Simulation summary

Crystal & Case & Theory & Remark & Result \\
\hline
In-Zn-O in the amorphous phase (In:Zn at. ratio 5:1) & In atom (with a share of the trapped electrons; neighbours O at 2.17, 2.24, 2.25 and 2.26 Å; nearest metal In at 2.86 Å; 1.8 Å from the defect) at an O vacancy with one H 2.1 Å away (charge -1; as H on metal; the missing O was bonded to 3 In; the metals nearest to the vacant site are In at 1.7 Å, In at 1.8 Å, In at 2.2 Å, In at 3.6 Å and In at 3.9 Å) & HSE06 on r2SCAN geometries & such values missed their lab check, which had only other elements; a learned potential made the glass; the structure isn't a minimum in HSE06; metals trap two of the electrons, and in HSE06 such forms are almost never as stable as charge +1; the sign means little, as η is near 1 & ¹¹⁵In quadrupolar coupling constant C_Q 198 MHz; quadrupolar asymmetry parameter η$_Q$ 0.95 \\
amorphous phase of In-Ga-Zn-O with 3:1:1 cation stoichiometry & In atom (bonded to 6 O; 3.94 Å from the defect) at interstitial H (charge -1; as a hydroxyl; nearest metals Ga at 2.4 Å, Ga at 2.4 Å, In at 3.0 Å, In at 3.0 Å and Zn at 3.3 Å) & r2SCAN & such values missed their lab check, which had only other elements; a learned potential made the glass; metals trap two of the electrons, and in HSE06 such forms are almost never as stable as charge +1; includes a lasting rearrangement of the glass & ¹¹⁵In quadrupolar coupling constant C_Q 200 MHz; quadrupolar asymmetry parameter η$_Q$ 0.85 \\
amorphous phase of In-Ga-Zn-O with 3:2:1 cation stoichiometry & In atom (bonded to 5 O and 1 H; to 6 O without the defect; 2.02 Å from the defect) at an O vacancy holding one H (charge +1; as H on metal; the missing O was bonded to 1 In, 1 Ga and 1 Zn; nearest metals Ga at 1.7 Å, In at 2.0 Å, Zn at 3.2 Å, Ga at 3.2 Å and In at 3.7 Å) & r2SCAN & such values missed their lab check, which had only other elements; a learned potential made the glass; includes a lasting rearrangement of the glass & ¹¹⁵In quadrupolar coupling constant C_Q 223 MHz; quadrupolar asymmetry parameter η$_Q$ 0.26 \\
In-Zn-O in the amorphous phase (In:Zn at. ratio 2:1) & In atom (bonded to 6 O; to 5 O without the defect; 3.80 Å from the defect) at interstitial H (charge +1; as a hydroxyl; nearest metals Zn at 2.3 Å, Zn at 2.4 Å, In at 2.7 Å, Zn at 2.9 Å and In at 2.9 Å) & LAK on r2SCAN geometries & such values missed their lab check, which had only other elements; a learned potential made the glass & ¹¹⁵In quadrupolar coupling constant C_Q 255 MHz \\
In-Zn-O in the amorphous phase (In:Zn at. ratio 1:2) & In atom (with a share of the trapped electrons; neighbours O at 2.16, 2.21, 2.23 and 2.26 Å; nearest metal Zn at 2.63 Å; 2.59 Å from the defect) at interstitial H (charge -1; as a hydroxyl; nearest metals Zn at 2.4 Å, Zn at 2.4 Å, Zn at 2.4 Å, Zn at 2.4 Å and In at 2.5 Å) & HSE06 on r2SCAN geometries & such values missed their lab check, which had only other elements; a learned potential made the glass; it may ionize in a larger cell; metals trap two of the electrons, and in HSE06 such forms are almost never as stable as charge +1 & ¹¹⁵In quadrupolar coupling constant C_Q -355 MHz; quadrupolar asymmetry parameter η$_Q$ 0.49 \\
In$_2$O$_3$ (amorphous) & In atom (with a share of the trapped electrons; neighbours O at 2.15, 2.24, 2.24 and 2.34 Å; nearest metal In at 3.10 Å; 3.28 Å from the defect) at interstitial H (charge -1; as a hydroxyl; nearest metals In at 2.5 Å, In at 2.6 Å, In at 2.6 Å, In at 2.7 Å and In at 3.0 Å) & r2SCAN & such values missed their lab check, which had only other elements; a learned potential made the glass; it may ionize in a larger cell; metals trap two of the electrons, and in HSE06 such forms are almost never as stable as charge +1; includes a lasting rearrangement of the glass & ¹¹⁵In quadrupolar coupling constant C_Q -211 MHz; quadrupolar asymmetry parameter η$_Q$ 0.38 \\